amorphous HfO$_2$ film surface with an areal OH density of 6.7/nm², reaction O-[C3H9Si]* + ZrCp(NMe2)3 → O-Zr(C5H5)(NMe2)2* + [C3H9Si]NMe2 (ZrCp(NMe2)3 = (cyclopentadienyl)tris(dimethylamido)zirconium) at a full inhibitor layer of (dimethylamino)trimethylsilane (bound by SiMe3(NMe2) + H* → SiC3H9* + C2H7N; 2.5 per nm²), 1.19 nm² surface unit cell, gas-phase pressure of 10 Pa by transition-state theory on ωB97M-V//r2SCAN+rVV10 (remark: not checked against measurements; a higher saddle may lie on the way; a spectator ligand has slipped on or left its metal; from a constrained structure, not a true saddle; one patch of a glass that a learned potential made; with estimated vibrations) → log10 of the site-normalized net reaction rate in s⁻¹ at 150 °C, with competing channels neglected -28.1, log10 of the site-normalized net reaction rate in s⁻¹ at 250 °C, with competing channels neglected -23.8, log10 of the site-normalized net reaction rate in s⁻¹ at 350 °C, with competing channels neglected -20.8